Simulation summary

formula  space group  case  theory  remark  E_surf [J m-2]
tetragonal Na₃AuO₂  P4₂/mnm  (100) face, t_film = 4.8 Å  r²SCAN+D3(BJ)-ATM  -  0.67
hexagonal LaHfGe₃  P6₃/mmc  (112̄0) face, t_film = 6.4 Å  r²SCAN  -  1.35
cubic Rb₃RhH₆  Fm3̄m  (110) face, t_film = 12.2 Å  MS0  -  0.36
orthorhombic SrO₂  Cmcm  (100) face, t_film = 5.2 Å  r²SCAN+D3(BJ)  -  0.51
cubic VPd₃  Pm3̄m  (111) face, t_film = 11.1 Å  HSE06  doubtful: it includes the strain energy of another functional's geometry  1.24
trigonal CrFe₃Sb₄  P3̄m1  (101̄0) face, t_film = 3.4 Å  r²SCAN  doubtful: it includes the strain energy of another functional's geometry  0.70
tetragonal CaIrFeGe₂  I4̄m2  (100) face, t_film = 6.1 Å  r²SCAN  doubtful: it includes the strain energy of another functional's geometry  1.28
triclinic Pd₇Cu₄In  P1̄  (001) face, t_film = 19.8 Å  r²SCAN  -  1.54
tetragonal Ta₂WC₃  I4/mmm  (001) face, t_film = 13.2 Å  r²SCAN  -  1.35
orthorhombic PdZn₅  Amm2  (110) face, t_film = 7.0 Å  HSE06  doubtful: it includes the strain energy of another functional's geometry  0.69
Au3Ag  I4/mmm  (100) surface, 8.1 Å film  r²SCAN  -  1.06
CoNi2Cu  R-3m  (11-20) surface, 6.2 Å film  BEEF-vdW  doubtful: it includes the strain energy of another functional's geometry  2.08